The Pd_Ni defect (site 3 of 3) in MoNi₅ (space group No. 65) (1-in-30 replacement) was studied in DFT-HSE06, where its energy of substitution equals -0.17 eV.

Within r2SCAN+SOC, the (110) surface of MgSc2Hf (space group P4/mmm) (6.8 Å film) is found to have a work function Φ of 3.37 eV.

B3Si (space group C2/m) was studied in DFT-r2SCAN, where its lattice constant a equals 10.41 angstrom, its b-axis length equals 12.55 angstrom and its c-axis lattice parameter equals 6.206 angstrom.

Within r2SCAN+D3(BJ), the V_Si× defect (3-fold site) in Sc₃Si₅ (space group No. 1) (32-atom supercell) is found to have a density of states within about 0.4 eV of the Fermi energy of 0.367 states/eV per atom.

Within DFT-HSE06, the V_N× defect (next to 6 Sc) in YSc₄AlN₆ (space group No. 6) (24-atom supercell, referenced to the pure elements) (remark: doubtful: it includes the strain energy of another functional's geometry) is found to have a formation enthalpy of 4.06 eV.

a (110)-oriented B2 GdCu surface (14.6 Å thick film) was studied in DFT-r2SCAN, where its work function Φ equals 3.12 eV.

The V_Co× defect (site 2 of 3) in Fe₅Co₃B₈ (space group No. 6) (32-atom supercell) was studied in DFT-PBEsol, where its density of states within about 0.4 eV of the Fermi energy equals 0.680 states/eV per atom, its near-E_F spin polarization equals -46.38 %, its total spin moment m_s of the cell equals 9.334 μ_B and its largest on-site spin moment equals 1.273 μ_B.

Within DFT-r2SCAN, the V_Mg× defect in MgAu₂O₄ (space group No. 15) (28-atom supercell) is found to have an average outward movement of the atoms coordinating the defect site of 0.137 angstrom and a maximum change in position of a host atom of 0.406 angstrom.